Simulation summary

r²SCAN-D4//ωB97X-D3(BJ) predicts that gaseous Mo(SiH3O)(OH)Br2 (remark: the singlet is spin-contaminated, so the true gap may be twice this) has a ΔE<sub>ST</sub> (singlet minus triplet) of 40.8 kJ mol⁻¹.
RPBE gives a single yttrium atom adsorbed on the Si/Y-terminated (001) face of YSi in the CrB structure (ideal cut) (remark: the same calculation in r2SCAN missed its lab check on pure metals' adatoms; uses lower magnetic states in which it wasn't relaxed; this ideal face wouldn't be stable in equilibrium) a diffusion barrier E<sub>m</sub> along [100] of 1.47 eV, an Arrhenius activation energy for diffusion (formation + migration) in direction [100], stoichiometric material at 300 °C of 2.93 eV, a diffusion barrier E<sub>m</sub> perpendicular to [100] of 1.60 eV and an Arrhenius activation energy for diffusion (formation + migration) at right angles to [100], stoichiometric material at 300 °C of 3.06 eV.
transition-state theory on r²SCAN+rVV10 gives the reaction [C4H9S]* + MoO2Cl2 → Cl* + [C4H9S]MoO2Cl at a full inhibitor layer of butanethiol (bound by BuSH + OH* → C4H9S* + H2O; 4.1 per nm²) on amorphous WO<sub>3</sub>, OH coverage 4.1 nm⁻² (native WOx model) (1.46 nm² cell, gas at 10 Pa) (remark: not checked against measurements; from a constrained structure, not a true saddle; one patch of a glass that a learned potential made; with estimated vibrations) an Arrhenius activation energy of the surface reaction starting from the adsorbed state at 400 °C of 1.64 eV, a log10(A / s⁻¹) for the reaction from the adsorbed state at 400 °C of 13.2, a log10[k(400 °C)/s⁻¹] for the adsorbed precursor state reacting of 1.0, a log10 of the backward rate constant (s⁻¹) at 400 °C of 3.4 and a lg of the reactive collision probability at the surface at 400 °C of -11.1.
PBEsol ΔSCF on r²SCAN+rVV10 geometries predicts that a C atom (in a molecule with no bond to the surface; bonded to O and 2 C; one of 2 alike) of intact adsorbed hexafluoroacetylacetone (enol) on SiO<sub>2</sub> (amorphous, Si-CH<sub>3</sub> coverage 4.1 nm⁻²) (coverage 0.69 per nm²) (remark: not checked against measurements; one small patch, and a learned potential made the glass; at best metastable, as a reacted form is lower) has a ΔE<sub>B</sub>(C 1s) vs. C bonded to O and 2 C in Hhfac(g) (heavy-neighbor distances 1.23, 1.43 and 1.54 Å) of -1.43 eV.
HSE06 gives the Al-vacancy pair (Al<sub>Ga</sub>–V<sub>Ga</sub>) in wurtzite gallium mononitride (charge -1, spin 1, about C1 symmetry, nucleus: N with 3 Ga at 1.86 to 1.87 Å, 3.47 Å from the atom with the most spin) a ¹⁴N principal hyperfine coupling constant (smallest in magnitude) of 2.27 MHz, a principal component of A(¹⁴N) with the second-largest magnitude of 2.52 MHz, a principal ¹⁴N hyperfine coupling constant of largest magnitude of 7.79 MHz and a core-polarization correction to the ¹⁴N Fermi-contact hyperfine coupling of -1.85 MHz.
TASK on r²SCAN geometries predicts that P-doped Ge (Fd-3m, 6.8×10²⁰ cm⁻³, 1.56 at.% substitutional P) (periodic array of neutral dopants, at the undoped r2SCAN lattice, no spin-orbit coupling, conduction band edge taken at L) (remark: not checked against measurements; the sampled k-points may miss some valleys) has a height of the Fermi level above the conduction band bottom in the undoped crystal with the same free-electron density and a uniform neutralising background of 0.419 eV.
LC-ωPBE-D3(BJ)/SMD//B3LYP-D4 with no outer waters gives the aqueous conversion of [Sr(SO4)(H2O)7] (dodecahedral, singlet, ligand bound by 1 sulfuryl O) to [Sr(SO4)(H2O)6] (pentagonal bipyramidal, singlet, ligand bound by 1 sulfuryl O) (balanced by liquid water; ligand, in any protonation state: sulfate) (remark: not checked against measurements) a standard-state Gibbs free energy change (25 °C) of -4.4 kJ mol⁻¹.
ωB97M-V/C-PCM//B3LYP-D4 gives the aqueous cleavage of the Si-F bond of Si(OH)F2-F by water (3 further explicit waters, in pure water, associative path) (remark: this method missed its lab check) a ΔG‡ at 25 °C (maximum rise in G from the reactants or any prior minimum) of 42.7 kJ mol⁻¹ and a log10 k (Eyring, per bond, k in s⁻¹, 25 °C, pure water) of 5.3.
LDA on rescaled PBEsol geometries gives a (153)-oriented surface of TiN (titanium(III) nitride) (space group Fm-3m) (unreconstructed, vicinal to N-ended (111), lowest-energy edge termination in PBEsol at midway chemical potentials, whose least coordinated atom is N with 3 neighbours, with 1 fewer N atom per period than the crystal and its terraces would have) (remark: not checked against measurements) a surface formation energy (chemical potentials midway between the pure elements' limits) of 2.96 J m⁻².
r2SCAN gives hexagonal rhenium diboride (space group P6<sub>3</sub>/mmc) (remark: not checked against measurements) an electron-phonon coupling constant λ of 0.230, a λ<sub>tr</sub> (∥ a) of 0.283, a λ<sub>tr</sub> along the c axis of 0.264 and an ω<sub>ln</sub> (log-averaged phonon frequency) of 35.4 meV.
PW6B95-D3(BJ)//ωB97X-D3(BJ) predicts that the bimolecular gas-phase exchange ScBr<sub>3</sub> + AlH<sub>3</sub> → ScHBr<sub>2</sub> + AlH<sub>2</sub>Br (remark: not checked against measurements) has a molar reaction enthalpy Δ<sub>r</sub>H at T = 298 K of 61.9 kJ mol⁻¹.
LDA predicts that polar orthorhombic HfO<sub>2</sub> (space group 29) with cation-site Sr at 3.12% and compensating O vacancies on 1.56% of the O sublattice ((111) film at 0% biaxial strain, one quasi-random Hf31SrO63 cell) (remark: not checked against measurements) has a direction-averaged clamped-strain static permittivity of 21.2, an ε<sub>zz</sub>^S (static, z along the film normal) of 21.5, an average ion-clamped dielectric constant ε<sub>∞</sub> of 5.10, an ε<sub>11</sub>^S (static, a = long axis) of 19.1, a low-frequency dielectric constant along [010], clamped cell of 22.8 and a static k value along the polar c axis at fixed strain of 21.6.
PBE0-D3(BJ)//ωB97X-D3(BJ) predicts that the gas-phase silylation Al(CH3)3 + SiH2Cl2 → Al(SiHCl2)(CH3)2 + CH4 (remark: not checked against measurements) has a molar reaction enthalpy Δ<sub>r</sub>H at T = 298 K of -17.9 kJ mol⁻¹.
PBEsol gives an Al-vacancy complex (Al<sub>Cu</sub>–V<sub>Cu</sub>) in fcc copper (in the lowest form on its migration path) (remark: a rival form or path lies close; this method missed its lab check) a trace of the relaxation volume tensor of -1.5 Å³.
rev-vdW-DF2 gives cyclo[CH<sub>2</sub>CH<sub>2</sub>CH<sub>2</sub>CHCHCH] adsorbate on the Si-terminated (110) surface of Mo<sub>5</sub>Si<sub>3</sub> (remark: this method missed its lab check) a formation energy referenced to gas-phase CH<sub>4</sub> and H<sub>2</sub> of 4.51 eV.
rev-vdW-DF2//PBE0-D3(BJ) gives the gas-phase reaction CHCCHCCHCHO → CHCCHCCH + HCO (remark: not checked against measurements) an enthalpy change for the reaction at 298 K of 291.2 kJ mol⁻¹.
PBEsol on HSE06 geometries predicts that the In-vacancy pair (In<sub>Hf</sub>–V<sub>O</sub>) in monoclinic hafnium dioxide (space group P2<sub>1</sub>/c) (charge +2, spin 1/2, on the O site with 3 Hf at a mean 2.08 Å, about C1 symmetry, nucleus: O with 2 Hf at 2.03 to 2.16 Å and 1 In at 2.12 Å, 2.67 Å from the atom with the most spin) has a Fermi contact hyperfine coupling a<sub>iso</sub> of ¹⁷O of -8.28 MHz, a ¹⁷O dipolar hyperfine coupling T (A∥ = a<sub>iso</sub> + 2T) of -15.5 MHz, an eQV_zz/h at the ¹⁷O nucleus of -2.59 MHz and an atomic spin population (Voronoi partitioning) of 0.096 electrons.
BEEF-vdW on rescaled rev-vdW-DF2 geometries gives a layer of atomic N on the Al/Sc-terminated Al3Sc(111) surface (4.6 N atoms/nm²) (remark: the same calculation in rev-vdW-DF2 missed its lab check on pure metals) a mean adsorption energy per N atom (N taken from gaseous NH3 minus 3/2 H2, negative if exothermic) of -0.54 eV.
r2SCAN gives an O atom (bonded to 2 In and 2 Zn; 2.86 Å from the defect) at an O vacancy holding two H (charge +2; as one H on metal and a hydroxyl; the missing O was bonded to 2 In and 2 Zn; nearest metals Zn at 2.0 Å, In at 2.1 Å, In at 2.6 Å, Zn at 3.0 Å and Zn at 3.0 Å) in amorphous In-Zn oxide (In:Zn = 1:2) (remark: not checked against measurements; a learned potential made the glass; without the cell's charged background, about 0.2 eV higher per unit of positive charge; with the core hole its sign may differ) an O 1s binding energy shift without final-state effects, relative to the O average in the defect-free film of 0.24 eV and an O 1s binding energy shift without final-state effects, relative to the same atom in the absence of the defect of 0.13 eV.
RPBE//rev-vdW-DF2 predicts that the reaction Al(CH3CH(CH2)CH3)2(acac)* → Al(CH3CH(CH2)CH3)(acac)* + CH3CH(CH2)CH3* on Al-terminated RuAl(100) (acac: acetylacetonate) has an energy barrier for the surface reaction from the adsorbed initial state of 0.95 eV and an E<sub>a</sub>,app (from the gas-phase reactant) of 0.25 eV.
r²SCAN ΔSCF on r²SCAN+rVV10 geometries gives a W atom (in F5W; bonded to 5 F, and to 2 O of the surface) of reacted WF6 (split into F5W (on O and Zr) and F (on Zr)) on pristine monoclinic ZrO<sub>2</sub>(-111) (coverage 0.75 per nm²) (remark: its lab check passed, but had no case like this; its calibration, in a metal, may not carry over; other products may be lower; less sure, as electrons probably drifted into a level that the hole pulls down; functionals disagree widely; less sure for a transition metal in a compound) a W 4f7/2 core-level binding energy (CLBE, from the surface's pre-adsorption vacuum level, aligned to one measured peak) of 41.94 eV.
r²SCAN+rVV10 gives one NO molecule in amorphous SiOCN (hydrogen content 11 at.%, cell composition Si<sub>40</sub>O<sub>40</sub>N<sub>18</sub>C<sub>10</sub>H<sub>14</sub>) (at one cell's bottleneck, in a ring of 10 Si, 2 C, 2 N and 6 O atoms, centred 2.16 Å from the nearest atom of the undisturbed glass, closest contact N to O 2.30 Å, at the transition state) (remark: the glass is a bond-switching model; the search can miss sites where the gas takes an electron or reacts) a net molecular charge (Bader) of -0.06 e, a ratio of the molecule's spin magnetic moment to its gas-phase value of 0.95, an internuclear distance of the molecule's bond of 1.166 Å, a maximum atomic displacement of the glass of 0.19 Å and an energy cost of deforming the glass of 0.17 eV.
rev-vdW-DF2 predicts that CH<sub>3</sub>N(CH)NH on Pt(111) has a total net Bader charge summed over the adsorbate atoms of 0.07 e, a ΔWF on adsorption, 1.29 nm² per adsorbate of -1.50 eV and a maximum harmonic vibrational wavenumber of the adsorbate of 3370 cm^-1.
PBEsol gives P21/c Hf<sub>0.5</sub>Zr<sub>0.5</sub>O<sub>2</sub> co-doped with 6.25% La and 3.12% Si on the cation sublattice, charge-compensated by vacancies on 1.56% of O sites (stress-free, one quasi-random Zr15Hf14La2SiO63 cell) a direction-averaged clamped-strain static permittivity of 20.2, a smallest principal static relative permittivity, strain-clamped of 16.9, an intermediate principal value of the clamped static dielectric tensor of 20.6 and an ε<sub>max</sub>^S (static, largest principal value) of 23.0.
r²SCAN+rVV10 predicts that the reaction WF6 → WF5* + F* (opening one of the surface's Si-N bonds) on non-crystalline Si<sub>3</sub>N<sub>4</sub> with 4.3 surface NH<sub>2</sub> and 4.3 surface NH per square nanometer (1.16 nm² cell) (remark: an unconfirmed saddle; one patch of a glass that a learned potential made; the slab has a lower form) has a d<sub>TS</sub>(W–N) of the bond formed in the reaction of 1.97 Å, a d<sub>TS</sub>(F–Si) of the bond formed in the reaction of 1.76 Å, a W–F separation at the saddle point for the bond that breaks of 2.28 Å, a N–Si separation at the saddle point for the bond that breaks of 2.10 Å and a lower bound on the imaginary frequency of the transition state of 56 cm^-1.
transition-state theory on rev-vdW-DF2//r²SCAN+rVV10 predicts that GaCl3 adsorbed on a-Al<sub>2</sub>O<sub>3</sub> with a surface OH coverage of 7.2 per nm² (1.11 nm² cell, gas at 10 Pa) (remark: not checked against measurements; includes a surface proton's move; one patch of a glass that a learned potential made; the slab has a lower form) has a log10 of the fractional coverage of physisorbed or chemisorbed intact molecules in equilibrium with the gas at 250 °C, not counting reactions of 0.0.
PBE0-D3(BJ)//ωB97X-D3(BJ) predicts that the gas-phase silylation Rh(EtCp)(CO)2 + SiH4 → Rh(SiH3)(CO)2 + EtCpH (EtCpH: 1-ethylcyclopentadiene) (remark: not checked against measurements; the saddle lies below the separated products; part of the path wasn't followed, so the barrier may be higher) has a 298 K activation enthalpy for the singlet channel measured from the separated-reactant asymptote of 118.3 kJ mol⁻¹.
r²SCAN+rVV10 predicts that the reaction In (adatom) + Al (top layer) → In (top layer) + Al (adatom) (incorporation of an adatom) on bare AlN(10-10) surface (1.23 nm² cell) has a Bader charge of the In atom (as an adatom) of 0.26 e.
r²SCAN+rVV10//rev-vdW-DF2 predicts that *SiCl<sub>2</sub>F → *SiCl<sub>2</sub> + *F on NbSi<sub>2</sub>(10-12) (Si-terminated) (remark: not checked against measurements) has a reaction energy with each species adsorbed separately of 0.08 eV.
HSE06 gives a Si dangling bond (backed by two O and one Si) with B in place of the Si near the interface of SiO2 on Si0.75Ge0.25(110) strained to Si (1.4 Å into the amorphous SiO2 from interface 1) (remark: one site in one model; not checked against measurements) a passivation reaction energy (negative if exothermic) exchanging atoms with α-rhombohedral B and Si (Fermi level at mid-gap of Si0.75Ge0.25) of -1.06 eV.
LC-ωPBE-D3(BJ)/SMD//B3LYP-D4 predicts that HF-mediated Si–O bond scission in aqueous Si(OH)<sub>3</sub>-OSn(OH)<sub>3</sub> (a molecular model of tin silicate) (3 further explicit waters, etchant at 1 mol/L, an alternative to the lowest path found, associative path) (remark: this method missed its lab check; the metal has fewer neighbors than in many solids, so may react far more easily than its film; the metal may hold too few waters; forms with a further bridge, which can be much lower, were left out) has a ΔG‡ at 25 °C (maximum rise in G from the reactants or any prior minimum) of 64.9 kJ mol⁻¹.
PBEsol at r²SCAN's lattice gives the B-Sb pair (B<sub>Si</sub>–Sb<sub>Si</sub>) in elemental silicon-I (charge 0, C3v symmetry, local vibrational mode: the highest of 2, 2-fold degenerate) a vibrational wavenumber in the harmonic approximation using a cell with 64 sites and a single k point of 643 cm^-1.